LAK on r2SCAN geometries gives an In atom (neighbours O at 2.05, 2.06, 2.15 and 2.26 Å; H at 1.87 Å; nearest metal Ga at 3.10 Å; 1.87 Å from the defect) at an O vacancy holding two H (charge +1; as two H on metals; the missing O was bonded to 2 In, 1 Ga and 1 Zn; nearest metals In at 2.1 Å, Zn at 2.2 Å, Ga at 2.3 Å, In at 2.7 Å and Zn at 3.1 Å) in amorphous InGaZnO4 (remark: a learned potential made the glass; the structure isn't a minimum in HSE06; this form is never the stable one in HSE06) a site-projected s spin magnetisation (PAW sphere) of 0.003 electrons, a p-orbital spin population in the atom's PAW sphere of 0.006 electrons and a local d spin magnetization in the PAW sphere of 0.001 electrons.